Computed values

TASK on r²SCAN geometries run on GaN (P63mc) with Zr on 6.25% of the Ga sites (2.7×10²¹ cm⁻³), periodic array of neutral dopants, at the undoped r2SCAN lattice, no spin-orbit coupling (remark: not checked against measurements; dopant states pin the Fermi level, so the carrier count is an estimate) finished: total magnetic moment per dopant = 0.42 Bohr magnetons, magnetisation projected onto the Zr atom = 0.27 Bohr magnetons, magnetic moment on the atoms neighboring Zr = -0.05 Bohr magnetons
TASK on r²SCAN+rVV10 geometries run on Fe-substituted 2H-MoS₂ (P63/mmc, 4.17% of Mo replaced, N_Fe = 7.7×10²⁰ cm⁻³), bulk layered, fixed cell of the undoped crystal (r2SCAN+rVV10), periodic neutral dopants, C2v site, SOC excluded (remark: not checked against measurements; another form is close in energy, and other methods may prefer it) finished: total magnetic moment per dopant = 2 Bohr magnetons, magnetisation projected onto the Fe atom = 2.07 Bohr magnetons, magnetic moment on the atoms neighboring Fe = -0.27 Bohr magnetons
TASK on r²SCAN geometries run on InGaZnO4 (R3m) with Re on 11.1% of the Zn sites (1.4×10²¹ cm⁻³), crystal with Ga and Zn in separate layers, periodic array of neutral dopants, at the undoped r2SCAN lattice, site symmetry 1, no spin-orbit coupling (remark: not checked against measurements; another form is close in energy, and other methods may prefer it) finished: total magnetic moment per dopant = 3.98 Bohr magnetons, magnetisation projected onto the Re atom = 3.13 Bohr magnetons, magnetic moment on the atoms neighboring Re = 0.28 Bohr magnetons
r²SCAN run on GaN (hexagonal, P63mc) with 2.78% Pb occupancy on the Ga site (1.2×10²¹ cm⁻³), periodic neutral impurities, r2SCAN lattice of the undoped host, spin-orbit coupling neglected (remark: not checked against measurements; its carriers are neither clearly free nor bound) finished: total magnetic moment per dopant = 0.94 Bohr magnetons, magnetisation projected onto the Pb atom = 0.19 Bohr magnetons, magnetic moment on the atoms neighboring Pb = 0.56 Bohr magnetons
TASK on r²SCAN geometries run on Si (Fd-3m) with Mn on 1.56% of the Si sites (7.7×10²⁰ cm⁻³), periodic array of neutral dopants, at the undoped r2SCAN lattice, site symmetry -43m, no spin-orbit coupling (remark: not checked against measurements; its carriers are neither clearly free nor bound) finished: total magnetic moment per dopant = 3 Bohr magnetons, magnetisation projected onto the Mn atom = 3.77 Bohr magnetons, magnetic moment on the atoms neighboring Mn = -0.42 Bohr magnetons
r²SCAN run on AlN (P63mc) with S on 6.25% of the N sites (3.0×10²¹ cm⁻³), periodic array of neutral dopants, at the undoped r2SCAN lattice, no spin-orbit coupling (remark: not checked against measurements) finished: total magnetic moment per dopant = 1 Bohr magnetons, magnetisation projected onto the S atom = 0.00 Bohr magnetons, magnetic moment on the atoms neighboring S = 0.22 Bohr magnetons
r²SCAN run on Ia-3 In₂O₃ with 9.5×10²⁰ Ce atoms/cm³ occupying 3.12% of the In positions, ordered array of neutral impurities, 6 nearest-neighbor O, pure host's r2SCAN lattice, local symmetry 2, spin-orbit coupling neglected (remark: not checked against measurements; another form is close in energy, and other methods may prefer it; dopant states pin the Fermi level, so the carrier count is an estimate) finished: total magnetic moment per dopant = -0.48 Bohr magnetons, magnetisation projected onto the Ce atom = -0.47 Bohr magnetons, magnetic moment on the atoms neighboring Ce = 0.04 Bohr magnetons
LAK on r²SCAN geometries run on GaAlAs₂ (space group P-4m2) with 12.5% of the Ga atoms replaced by C (1.4×10²¹ cm⁻³), non-SOC calculation, ordered alloy host at its undoped r2SCAN lattice constants, periodic neutral impurity array (remark: not checked against measurements; its carriers are neither clearly free nor bound) finished: total magnetic moment per dopant = 0.74 Bohr magnetons, magnetisation projected onto the C atom = 0.10 Bohr magnetons, magnetic moment on the atoms neighboring C = 0.15 Bohr magnetons